First-principles data

Calculations on dmbd adsorbed on Ru(0001) (dmbd: 2,3-dimethylbutadiene) with rev-vdW-DF2 yield an adsorption-induced change in zero-point energy of -0.1 eV, a q$_{Bader}$(ads) of -0.52 e, a ΔΦ upon adsorption (1 adsorbate per 1.02 nm²) of -1.02 eV and a largest harmonic frequency of the adsorbed species of 3008 cm-1.
With HSE06, we obtain for Fe in an interstitial position in m-HfO$_{2}$ (charge +1, spin 3/2, about Ci symmetry, nucleus: O with 1 Fe at 2.01 Å and 3 Hf at 2.09 to 2.18 Å, 2.01 Å from the atom with the most spin, mean of 2 alike) (remark: the sign means little, as η is near 1) an eQV_zz/h at the ¹⁷O nucleus of -1.26 MHz and a η of 0.91.
Calculations on polar orthorhombic (Pca21) ZrO2 with B on 6.25% of the cation sites and compensating vacancies on 1.56% of the O sites (stress-free, one quasi-random Zr30B2O63 cell, lowest unconstrained path found for polarization reversal in 32 formula units) with r2SCAN+rVV10 (remark: the saddle is unconfirmed) yield a volume per cation at the transition state of 33.81 Å3 and a theoretical energy band gap (at the transition state) of 4.42 eV.
Calculations on F in an interstitial position neighboring F in an interstitial position in Si (charge 0, atom: F with 2 Si at 1.74 to 2.13 Å and 1 F at 2.19 Å, part of the defect) with r2SCAN ΔSCF (remark: such values missed their lab check, which had only other elements; one k-point can split like atoms by about 0.3 eV) yield a F 1s core-level binding energy shift relative to interstitial F in charge state +1 of -2.18 eV, an initial-state contribution to the F 1s core-level shift relative to interstitial F in charge state +1 of -1.92 eV and a final-state screening term in ΔE$_{B}$(F 1s) relative to F_i(q = +1) of -0.26 eV.
Calculations on the reaction Co(EtCp)2(g) + 2 SiH3N(CH3)2(g) → CoSi2(s) + 2 cyclo[C(CHCH3)CHCHCHCH](g) + 2 HN(CH3)2(g) + 3 H2(g) with optB88-vdW//rev-vdW-DF2 (remark: this method missed its lab check, putting depositions too far uphill) yield an electronic energy of reaction of 1.08 eV, a reaction free energy ΔG(T = 200 °C, p$_{i}$ = 1 bar for each gas) of -1.62 eV, a reaction free energy ΔG(T = 300 °C, p$_{i}$ = 1 bar for each gas) of -2.13 eV and a reaction free energy ΔG(T = 400 °C, p$_{i}$ = 1 bar for each gas) of -2.65 eV.
Calculations on one HCl molecule in Si$_{36}$F$_{8}$O$_{68}$ model of FSG (SiOF) containing 7 atom % F (at one cell's lowest site, centred 3.09 Å from the nearest atom of the undisturbed glass, closest contact H to O 2.14 Å) with r2SCAN+rVV10 (remark: not checked against measurements; the glass is a bond-switching model) yield a binding energy of the dissolved species in the host (free gas as zero, negative if bound) of -0.41 eV and a change in zero-point energy on dissolution of 0.05 eV.
Calculations on Si$_{2}$H$_{6}$ on O-precovered Mo(110) (8.0 O/nm²) (1.12 nm² cell) with rev-vdW-DF2 (remark: this method missed its lab check on clean surfaces; the layer rearranges into a higher form than its reference, and a lower one may exist; an adsorbate has partly split; an adsorbed state may be short-lived; it may split as it lands) yield a ΔE$_{ads}$ (negative for stable adsorption) of -2.32 eV.
Calculations on Al (fcc) sigma-9 (221)[1$\bar{1}$0] symmetric tilt boundary containing Bi (one solute atom per 0.96 nm²) with r2SCAN (remark: only its sign was checked against measurements) yield a Δ(2γ_int) per solute atom in the Rice-Wang model, solute in the as-cleaved position (negative = embrittling) of -1.44 eV and a segregation-induced change in ideal work of fracture per unit area, solute staying at its as-cleaved site of -0.24 J/m^2.
With ωB97M-V//ωB97X-D3(BJ), we obtain for the gas-phase dissociative electron attachment e⁻ + C4F10 → n-C4F9⁻ + F (parent molecule: decafluorobutane) (remark: not checked against measurements) a thermochemical threshold E$_{th}$(0 K) of 3.16 eV.
With RPBE//rev-vdW-DF2, we obtain for the reaction CH3CHCHC* → CH3CCHC* + H* on Si-terminated HfSi(210) (axes b < c < a) (remark: not checked against measurements) a ΔE$_{r}$ (each adsorbed species calculated separately) of 0.47 eV.
With r2SCAN, we obtain for an O atom (bonded to 1 In and 2 Ga; 3.29 Å from the defect) at an O vacancy (charge 0; the missing O was bonded to 4 In; nearest metals In at 1.9 Å, In at 2.1 Å, In at 2.2 Å, Ga at 3.3 Å and In at 3.6 Å) in amorphous In-Ga oxide (In:Ga = 1:2) (remark: such values missed their lab check; a learned potential made the glass) a NQCC C_Q for ¹⁷O of 5.06 MHz and a quadrupole asymmetry parameter η of 0.20.
With r2SCAN+rVV10, we obtain for a surface O atom (bonded to H and Si, and to Hf of the adsorbate; donating an H bond to O; 1.3 Å below the adsorbate-free surface's top heavy atom; one of 2 alike) beside intact adsorbed HfCl4 on amorphous SiO$_{2}$ with 4.1 OH groups/nm² (coverage 0.69 per nm²) (remark: one small patch, and a learned potential made the glass; the surface is metastable, as it has a lower form) an oxygen–hydrogen bond length of 0.97 angstrom, an oxygen–silicon bond length of 1.67 angstrom, a d(O–Hf_ads) of 2.34 angstrom and a hydrogen-bond distance from the donated H to the O acceptor of 2.03 angstrom.
Calculations on the Ni(111)/wz-GaN(0001)/Ni(111) heterostructure under short-circuit conditions (8 cation planes thick, fcc Ni strained to fit the film, abrupt single-domain model, at the interface that the polarization points toward) with r2SCAN+rVV10 (remark: not checked against measurements; the film reconstructed here) yield a distance between the film's outermost cation plane and the first electrode plane of 2.24 angstrom, a rumpling of the electrode's first atomic plane of 0.14 angstrom, a Bader charge per unit area of the electrode half nearer the interface of -1.94 e/nm², a mean magnetic moment in the electrode's first plane of 0.56 μB, an average Bader charge of the film's outermost N atoms of -1.55 e and a max. height of film N above the film's terminating cation layer of -0.70 angstrom.
With ωB97M-V//ωB97X-D3(BJ), we obtain for the gas-phase ligand exchange WF6 + AlI3 → WF5I + AlFI2 (remark: not checked against measurements) a molar reaction enthalpy Δ$_{r}$H at T = 298 K of 33.1 kJ/mol, a Gibbs free energy of reaction at 100 °C and 1 bar of 22.5 kJ/mol, a Gibbs free energy of reaction at 200 °C and 1 bar of 19.6 kJ/mol, a Gibbs free energy of reaction at 300 °C and 1 bar of 16.6 kJ/mol and a Gibbs free energy of reaction at 400 °C and 1 bar of 13.6 kJ/mol.
Calculations on a Cl atom (bonded to Ru of the surface) of intact adsorbed SOCl2 on bare RuAl(110) surface (coverage 1.00 per nm²) with RPBE ΔSCF on r2SCAN+rVV10 geometries (remark: not checked against measurements; partly dissociated, with a bond stretched by over 18%; at best metastable, as a reacted form is lower) yield a Cl 2p3/2 binding energy shift relative to Cl bonded to S in gas-phase SOCl$_{2}$ (work function of the adsorbate-free surface added) of -3.87 eV.
Calculations on the GaBr$_{3}$ adsorption complex on clean Cu(111) (coverage 1.14 per nm², intact) with r2SCAN+rVV10 (remark: at best metastable, as a reacted form is lower in r2SCAN+rVV10) yield a shortest Br(adsorbate)-Cu(surface) bond length of 2.65 angstrom, a shortest Ga(adsorbate)-Cu(surface) bond length of 2.48 angstrom and a largest Br-Ga bond length change upon adsorption of 0.203 angstrom.